Simulation summary

Calculations on the F interstitial in B27 titanium monosilicide with r2SCAN yield a binding energy of one added F atom of 0.62 eV, a volume that one added F atom takes up of 10.6 Å³ and a change of the cell's net moment with one F atom added of 0.00 μB.

With r²SCAN+rVV10, we obtain for the (111) surface of ScRu2Sb [Fm-3m] a work function of 3.10 eV.

Calculations on the bismuth indium telluride BiIn2Te3 [Immm] with RPBE (remark: on (001)) yield a double layer's capacitance in RPBE of 16.1 μF/cm² and a potential of zero charge in RPBE of -0.52 V.

With r2SCAN, we obtain for intermetallic Ba2Ca2Al15 [R-3m] a density of 3.16 g/cm³, an energy above competing phases of 120 meV/atom, a cohesive energy of 3.41 eV/atom and a states at Fermi level of 0.50 per eV per atom.

Calculations on intermetallic CrNi5 [Cmmm] with r²SCAN+rVV10 yield a density of 8.92 g/cm³, an energy above competing phases of 28 meV/atom, a cohesive energy of 4.69 eV/atom and a states at Fermi level of 0.96 per eV per atom.

Calculations on the cesium calcium telluride Cs2CaTe2 [Ibam] with HSE06 yield a calculated band gap of 2.93 eV.

With r2SCAN, we obtain for Cd4TeSe3 [Pmm2] a shear modulus of 15 GPa and a Young's modulus of 41 GPa.

Calculations on intermetallic Ba3Ir2Zn7 [I4/mmm] with r²SCAN+rVV10 yield a density of 6.70 g/cm³, an energy above competing phases of 68 meV/atom, a cohesive energy of 3.08 eV/atom and a states at Fermi level of 0.34 per eV per atom.

Calculations on FeGaTeO6 [P-31c] with HSE06 yield a magnetic moment of 0.00 μB/atom.

With r²SCAN+D4, we obtain for orthorhombic BiSbSe3 [Pnma] a volume of 28.3 Å³/atom.

Calculations on the (100) face of carbon disulphide (CS2) [Cmce] with r²SCAN+rVV10 yield a surface energy of 0.10 J/m2.

With r2SCAN, we obtain for intermetallic CaLaAl [P63/mmc] a bulk modulus of 40 GPa.